Simulation summary

Q: What does DFT (r2SCAN) give for TiTa4B6 (No. 65)?
A: The unscreened intraband plasma energy is 4.33 eV, the lowest of the three principal unscreened plasma energies is 4.12 eV, the lowest volume plasmon energy E_p is 23.52 eV, the negative of the ratio of the real to the imaginary part of the permittivity at 633 nm is 0.04, the percentage of solar radiation absorbed by an opaque slab is 43 % and the daylight transmittance of a 10 nm film is 26 %.

Task: estimate the DFT (r2SCAN) result for HfCu2Ga3 (No. 65).
Answer: Re(ε) at 633 nm 4.3 and imaginary part of the dielectric function at 633 nm 23

Task: estimate the DFT (r2SCAN) result for ScTiIr2 (P4/mmm).
Answer: intraband plasma frequency 4.81 eV, rms Fermi velocity ⟨v_F²⟩^(1/2) 5.34 ×10⁵ m/s, ρλ 11.9 ×10⁻¹⁶ Ω m², lowest Drude plasma frequency 3.50 eV, maximum plasma frequency 6.69 eV and ρλ product along the best axis 5.93 ×10⁻¹⁶ Ω m²

Task: estimate the DFT (r2SCAN) result for Sr2In3Sn3 (No. 47).
Answer: minimum In–In interatomic distance 3.36 Å, closest Sr–Sn contact distance 3.37 Å and closest In–Sn contact distance 3.40 Å

Task: estimate the r2SCAN+U result for Na2NiRhF8 (No. 65).
Answer: net magnetic moment μ 0.0 μB/atom

Q: What does DFT (r2SCAN) give for Eu2SnS4 (No. 55)?
A: The ΔH_f is -1.6 eV/atom.

Task: estimate the DFT (r2SCAN) result for Sc5Co4Sn (P4/mmm).
Answer: net magnetic moment μ 0.2 μB/atom

Task: estimate the DFT (r2SCAN) result for Ba2Ag4SbAs3 (P-4m2).
Answer: DOS at E_F 0.31 per eV per atom

Task: estimate the r2SCAN+U result for MgNiPdO4 (No. 74).
Answer: AFM ordering temperature (T_N) 13 K, mean-field estimate of the ordering temperature 27 K, Curie–Weiss θ -2.6 K, magnon energy bandwidth 16 meV, maximum magnon velocity v_max 2.4 km s⁻¹ and magnon velocity (minimum) 0.80 km s⁻¹

Task: estimate the DFT (r2SCAN) result for GaAl3O6 (No. 2).
Answer: conduction-band effective mass 0.39 m_e

Task: estimate the DFT (r2SCAN) result for WNi6Sb (No. 25).
Answer: Re(ε) at 633 nm 1.8 and imaginary part of the dielectric function at 633 nm 32

Task: estimate the r2SCAN shifted to the HSE06 gap result for Li3Gd(BO3)2 (No. 14).
Answer: threshold energy for direct absorption of 1 per micrometer 7.11 eV, theoretical blueshift of the absorption onset from the bandgap 0.29 eV, threshold energy for direct absorption of 10 per micrometer 8.65 eV, linear absorption coefficient (direct transitions, 589 nm) 0.00 per μm and ideal PCE at 0.5 μm absorber thickness (direct transitions only) 0.0 %

Task: estimate the r2SCAN+rVV10 result for BaCuSnSb (No. 63).
Answer: average Bader charge of Ba 1.25 e, average Bader charge of Cu -0.33 e, average Bader charge of Sn -0.21 e and average Bader charge of Sb -0.70 e

Task: estimate the DFT (r2SCAN) result for Y2Cu2In (No. 65).
Answer: bulk modulus 75 GPa

Task: estimate the DFT (r2SCAN) result for Sc3Ni2CuZn3 (No. 189).
Answer: unscreened intraband plasma energy 4.51 eV, lowest of the three principal unscreened plasma energies 3.90 eV, lowest volume plasmon energy E_p 13.40 eV, negative of the ratio of the real to the imaginary part of the permittivity at 633 nm 0.03, percentage of solar radiation absorbed by an opaque slab 36 % and daylight transmittance of a 10 nm film 23 %

Task: estimate the DFT (r2SCAN) result for LaAuZn3 (No. 63).
Answer: atomic volume 20 Å3/atom

Task: estimate the DFT (r2SCAN) result for ScTiCo2Sb2 (No. 31).
Answer: mean Bader basin volume V_Bader of Sc 11.0 Å³, mean Bader basin volume V_Bader of Ti 11.0 Å³, mean Bader basin volume V_Bader of Co 16.1 Å³ and mean Bader basin volume V_Bader of Sb 26.0 Å³

Task: estimate the DFT (r2SCAN) result for antiperovskite Fe3SnC (No. 221).
Answer: volume dependence of the magnetic moment, ∂ln m/∂ln V 1.37 and bulk modulus 145 GPa

Task: estimate the DFT (r2SCAN) result for Y2Ge (No. 63).
Answer: Re(ε) at 633 nm 8.5 and imaginary part of the dielectric function at 633 nm 17

Q: What does hybrid DFT (HSE06) give for Cs2MgMnH6 (No. 164)?
A: The max abs(m) in Mn atomic spheres is 0.81 Bohr magnetons.

Task: estimate the DFT (r2SCAN) result for Ti3Ir2Au (No. 123).
Answer: total m_s (with SOC) 1.59 μB per formula unit

Task: estimate the r2SCAN+U result for Ca2Fe22O33 (No. 1).
Answer: width of the fully spin-polarized energy window below the VBM 0.34 eV and E_CBM(opposite spin) − E_CBM 0.52 eV

Q: What does DFT (r2SCAN) give for Sc2PdAl (P4/mmm)?
A: The electric field gradient (EFG) V_zz at scandium nuclei is -1.41 ×10²¹ V/m², the η of the EFG at Sc is 0.98, the magnitude of C_Q(Sc) is 7.48 MHz, the highest NQR transition frequency for Sc is 1.44 MHz, the electric field gradient (EFG) V_zz at palladium nuclei is 4.63 ×10²¹ V/m² and the η of the EFG at Pd is 0.00.

Task: estimate the r2SCAN+rVV10 result for CsTlPdCl4 (Pmmm).
Answer: electric field gradient (EFG) V_zz at cesium nuclei 3.58 ×10²¹ V/m², η of the EFG at Cs 0.86, magnitude of C_Q(Cs) 0.297 MHz, highest NQR transition frequency for Cs 0.059 MHz, electric field gradient (EFG) V_zz at thallium nuclei -4.80 ×10²¹ V/m² and η of the EFG at Tl 0.57

Task: estimate the r2SCAN+U result for RbMnAs2O7 (No. 2).
Answer: ΔH_f -1.7 eV/atom

Task: estimate the DFT (r2SCAN) result for K3CaV2O8 (No. 12).
Answer: n(K 3p) per atom summed over filled states 6.0, mean energy of the filled potassium 3p states measured from the valence band edge -11.27 eV, n(V 3d) per atom summed over filled states 3.0, mean energy of the filled vanadium 3d states measured from the valence band edge -2.68 eV, n(O 2p) per atom summed over filled states 4.9 and mean energy of the filled oxygen 2p states measured from the valence band edge -1.62 eV

Task: estimate the DFT (r2SCAN) result for Zr5Ga6 (No. 65).
Answer: resistivity–mean free path product along the worst axis 31.3 ×10⁻¹⁶ Ω m²

Q: What does DFT (r2SCAN) give for Zr3NiPd2Zn3 (No. 189)?
A: The atomic volume is 17 Å3/atom.

Task: estimate the DFT (r2SCAN) result for Sc2CuZn5 (No. 63).
Answer: atomic volume 16 Å3/atom

Q: What does DFT (r2SCAN) give for double perovskite Ca2LaNbO6?
A: The average Bader charge of Ca is 1.59 e, the average Bader charge of La is 2.12 e, the average Bader charge of Nb is 2.87 e and the average Bader charge of O is -1.36 e.

Q: What does DFT (r2SCAN) give for Y4C2TeS (No. 187)?
A: The mean Bader basin volume V_Bader of Y is 14.8 Å³, the mean Bader basin volume V_Bader of C is 21.8 Å³, the mean Bader basin volume V_Bader of Te is 35.5 Å³ and the mean Bader basin volume V_Bader of S is 27.9 Å³.

Task: estimate the DFT (r2SCAN) result for La2MgIr2 (P4/mbm).
Answer: resistivity–mean free path product along the worst axis 107 ×10⁻¹⁶ Ω m²